Simulation summary

1. ZnCdMg4S6 (P2/m), P = 2 GPa: HSE longest distance from Mg to its first shell of neighbours 2.615 Å, change in volume -2.292 %
2. BaMg2Si2O7 (C2/c), -1% uniaxial strain along [100]: r²SCAN longest distance from Mg to its first shell of neighbours 2.196 Å, mean transverse strain 0.234 %
3. SrCaMgPAs (Cmc21), +1.2% biaxial strain in the (100) plane: HSE longest distance from Mg to its first shell of neighbours 2.774 Å, strain normal to the (100) plane -0.640 %
4. Zn3Mg2S2Se3 (Imm2): HSE longest distance from Mg to its first shell of neighbours 2.552 Å
5. ZnMgSSe (Pm), -0.8% equibiaxial strain in (001): GGA-PBEsol longest distance from Mg to its first shell of neighbours 2.545 Å, strain normal to the (001) plane 0.692 %
6. Mg3P2 (C2/m), -0.8% equibiaxial strain in (001): HSE longest distance from Mg to its first shell of neighbours 3.050 Å, strain normal to the (001) plane 0.430 %
7. Hg2Cd2MgTe5 (Imm2), +4.5% equibiaxial strain in (001): HSE longest distance from Mg to its first shell of neighbours 2.828 Å, strain normal to the (001) plane -6.149 %
8. Ga3Ir2Mg2 (C2/m), -2.4% equibiaxial strain in (001): r²SCAN longest distance from Mg to its first shell of neighbours 3.283 Å, strain normal to the (001) plane 2.632 %
9. Bi2MgBa2 (Cmc21), under uniaxial strain of -1.6% in the [010] direction: r²SCAN longest distance from Mg to its first shell of neighbours 3.118 Å, mean transverse strain 0.507 %
10. Pt5RhMg6 (Cmmm): r²SCAN longest distance from Mg to its first shell of neighbours 3.302 Å
11. Mg2TiSiN4 (Pmn21), +1.5% biaxial strain in the (001) plane: HSE longest distance from Mg to its first shell of neighbours 2.134 Å, strain normal to the (001) plane -1.650 %
12. ZnCdMg2O4 (Pm), under uniaxial strain of +1.6% in the [100] direction: GGA-PBEsol longest distance from Mg to its first shell of neighbours 2.025 Å, mean transverse strain -0.542 %
13. Cu4MgCaSr2Sb4 (C2/m), +1% equibiaxial strain in (001): r²SCAN longest distance from Mg to its first shell of neighbours 3.233 Å, strain normal to the (001) plane -0.589 %
14. CdMg2I6 (C2/m), P = 8 GPa: HSE06+D3 longest distance from Mg to its first shell of neighbours 2.802 Å, change in volume -22.72 %
15. Cu2MgSiS4 (Pmn21), +0.5% equibiaxial strain in (001): HSE longest distance from Mg to its first shell of neighbours 2.483 Å
16. Pb2ZnMg3S4Se2 (P1): HSE longest distance from Mg to its first shell of neighbours 2.632 Å
17. V2MgO5 (Cmcm), P = 3 GPa: r²SCAN longest distance from Mg to its first shell of neighbours 2.242 Å, change in volume -2.562 %
18. MoMg3N3 (Cmcm), +1.6% equibiaxial strain in (001): r²SCAN longest distance from Mg to its first shell of neighbours 2.327 Å, strain normal to the (001) plane -1.211 %
19. Mg2C3 (Pnnm), -1% equibiaxial strain in (001): HSE longest distance from Mg to its first shell of neighbours 2.430 Å, strain normal to the (001) plane 0.852 %
20. MgSnP2O8 (C2/m), -1% biaxial strain in the (010) plane: r²SCAN longest distance from Mg to its first shell of neighbours 2.182 Å, strain normal to the (010) plane 0.445 %
21. Zn2HgMgTeSe3 (Cm), +3% equibiaxial strain in (001): HSE longest distance from Mg to its first shell of neighbours 2.780 Å, strain normal to the (001) plane -3.760 %
22. Mg2AsP7 (P1), under uniaxial strain of -2% in the [001] direction: HSE longest distance from Mg to its first shell of neighbours 2.933 Å, mean transverse strain 0.523 %
23. PbSn3MgSe5 (Cm), under uniaxial strain of +0.5% in the [001] direction: HSE longest distance from Mg to its first shell of neighbours 2.872 Å